Computed values

Task: estimate the MS-B86bl result for PdBaN [P42/mmc, tetragonal] (remark: doubtful: it includes the strain energy of another functional's geometry).
Answer: formation energy per atom -0.37 eV/atom

Task: estimate the PET-MAD-S 1.6 (machine-learned potential) result for Li3InAl2Te6 [I-4].
Answer: formation energy per atom -0.85 eV/atom

Q: What does r²SCAN-L give for Ga2CuPd3 [P4/mmm, tetragonal]?
A: The formation energy per atom is -0.44 eV/atom.

Task: estimate the vdW-DF-C09 result for Zn3Se2Te [I-4m2].
Answer: formation energy per atom -0.47 eV/atom

Task: estimate the PET-OMat-S (machine-learned potential) result for HgZn5S2Te4 [P3m1, trigonal].
Answer: formation energy per atom -0.45 eV/atom

Task: estimate the MACE-MPA-0 (machine-learned potential) result for La2CuO4 [Cmce].
Answer: formation energy per atom -2.74 eV/atom

Task: estimate the r2SCAN result for LiNbRhTl [F-43m].
Answer: formation energy per atom -0.22 eV/atom

Task: estimate the r²SCAN+D3(BJ)+SOC result for Al2Mo5Ru [P-4m2, tetragonal].
Answer: formation energy per atom -0.25 eV/atom

Task: estimate the WC result for V3TaGe2C2 [P3m1, trigonal] (remark: doubtful: it includes the strain energy of another functional's geometry).
Answer: formation energy per atom -0.56 eV/atom

Task: estimate the PBEsol result for mercurous tungstate [C2/c, monoclinic].
Answer: formation energy per atom -1.40 eV/atom
When Hg2WO4 (phase not stated) is measured, the formation enthalpy is -958 kJ/mol (298 K).

Q: What does r2SCAN give for Pb5STe4 [R-3m, rhombohedral]?
A: The formation energy per atom is -0.53 eV/atom.

Q: What does PBEsol give for In2S2Se [Imm2, orthorhombic]?
A: The formation energy per atom is -0.52 eV/atom.

Task: estimate the PBEsol result for MnZnO3 [R-3, rhombohedral].
Answer: formation energy per atom -1.65 eV/atom

Q: What does r2SCAN give for In2Sr [I41/amd, tetragonal]?
A: The formation energy per atom is -0.52 eV/atom.

Task: estimate the r2SCAN result for NaCsSeF6 [P312, trigonal].
Answer: formation energy per atom -2.34 eV/atom

Task: estimate the HSE06 result for Li2AuPSe4 [I-42m, tetragonal].
Answer: formation energy per atom -0.58 eV/atom

Task: estimate the LDA result for AlCu2 [P-3m1, trigonal] (remark: doubtful: it includes the strain energy of another functional's geometry).
Answer: formation energy per atom -0.21 eV/atom
Measurements on AlCu2 (phase not stated) find a formation enthalpy of -16.5 kcal/mol (298 K).

Task: estimate the SevenNet-l3i5+D3(BJ) (machine-learned potential) result for AlInSe3 [C2/m, monoclinic].
Answer: formation energy per atom -0.60 eV/atom

Q: What does r2SCAN give for InCsBr2 [R-3m, rhombohedral]?
A: The formation energy per atom is -1.44 eV/atom.

Q: What does r²SCAN+rVV10 give for chromium(II) sulfide [P63/mmc, hexagonal] (remark: not the ground state)?
A: The formation energy per atom is -0.89 eV/atom.
As measured, CrS (phase not stated) has a formation enthalpy of -155.7 kJ/mol, or -0.8069 eV/atom (298 K).

Task: estimate the r²SCAN+D3(BJ)-ATM result for Nb2InLuO8 [Cm, monoclinic].
Answer: formation energy per atom -2.91 eV/atom

Q: What does LDA give for ZnSnSe2 [Pmmn, orthorhombic] (remark: doubtful: it includes the strain energy of another functional's geometry)?
A: The formation energy per atom is -0.41 eV/atom.

Q: What does r²SCAN+SOC give for NbZr2C2 [C2/c, monoclinic]?
A: The formation energy per atom is -0.84 eV/atom.

Q: What does r²SCAN+SOC give for WTiN [Imma, orthorhombic]?
A: The formation energy per atom is -0.83 eV/atom.